First-principles data

Within r2SCAN+D3(BJ), the (110) surface of Y5Te (P4/mmm) (5.4 Å film) is found to have a calculated E_gap of 0.00 eV.
Within HISS, Ir1 O4 Sr2 (I4/mmm, no. 139) is found to have a magnetization M of 0.14 μB per atom. Measurements on Ir1 O4 Sr2 (I41/acd) find a saturation moment per atom of 0.0071 μB (polycrystal, 5 K, weak ferromagnet, moment at 70 kOe, vibrating sample magnetometer).
Within PET-OMAD-S (machine-learned potential), TaPdTe2 (P21/c) (remark: doubtful: it includes the strain energy of another functional's geometry) is found to have a formation energy of -0.36 eV/atom.
Within DFT (r2SCAN), a neutral Ir vacancy (4-fold site) in Y2Ir3CoGa4 (P-4m2) (30-atom cell) is found to have an electronic density of states near the Fermi level (within about 0.4 eV) of 0.542 states/eV per atom.
N1 O1 Zr6 (R-3, no. 148) was studied in r2SCAN+rVV10, where its electronic density of states near the Fermi level (within about 0.4 eV) equals 0.631 states/eV per atom.
Ca2 Cu1 O3 (Immm, no. 71) was studied in PBEsol+DMFT, where its largest paramagnetic-state d-shell local moment at long times equals 0.751 μB and its largest instantaneous d-shell moment m_inst equals 0.905 μB.
Within PBEsol+DMFT, Mn7Fe9 (Pm-3m) is found to have a largest paramagnetic-state d-shell local moment at long times of 1.962 μB and a largest instantaneous d-shell moment m_inst of 2.682 μB.
Within SOGGA, La6P5S (C2/m) is found to have an electronic density of states near the Fermi level (within about 0.4 eV) of 0.211 states/eV per atom.